DFT results

formula & case & method & remark & EB(Zr 3d5/2) (adsorbate-free surface E_vac = 0, calibrated to one experimental line) [eV] \\
\hline
hydroxylated monoclinic ZrO2(-111), with 4.5 bridging OH per nm² & surface Zr atom (bonded to 6 O, and to N of the adsorbate; 1.5 Å below the adsorbate-free surface's top heavy atom) beside intact adsorbed NMe3, coverage 0.75 per nm² & r²SCAN ΔSCF on r²SCAN+rVV10 geometries & its lab check passed, but had no case like this; its calibration, in a metal, may not carry over; less sure for a transition metal in a compound & 185.90 \\
fluorinated m-HfO₂(001) with 7.6 bridging F/nm² & Zr atom (bonded to 4 Cl, and to O and F of the surface) of intact adsorbed ZrCl4, surface coverage 0.95 nm⁻² & PBEsol ΔSCF on r²SCAN+rVV10 geometries & its lab check passed, but had no case like this; one of several forms of this termination; the surface is metastable, as it has a lower form; its calibration, in a metal, may not carry over; less sure for a transition metal in a compound & 187.79 \\
bare (101̄0) facet of hexagonal wurtzite ZnO & Zr atom (in C6H18N3Zr; bonded to 3 N, and to 2 O of the surface) of the adsorbed product of the step Zr(NMe2)4 → Zr(NMe2)3* + NMe2*, surface coverage 0.75 nm⁻² & r²SCAN ΔSCF on r²SCAN+rVV10 geometries & its lab check passed, but had no case like this; its calibration, in a metal, may not carry over; the product may have lower forms; less sure for a transition metal in a compound & 186.55 \\
α-cristobalite-type SiO₂(101) with a surface fluorine concentration of 4.9 × 10¹⁸ atoms m⁻² & Zr atom (in C9H17N2Zr; bonded to 2 N and 5 C, and to F of the surface) of reacted ZrCp(NMe2)3 (split into C9H17FN2Zr (with F from the slab, with no bond to the surface) and C2H6N (on Si)), surface coverage 0.61 nm⁻² & PBEsol ΔSCF on r²SCAN+rVV10 geometries & its lab check passed, but had no case like this; its calibration, in a metal, may not carry over; other products may be lower; less sure for a transition metal in a compound & 186.14 \\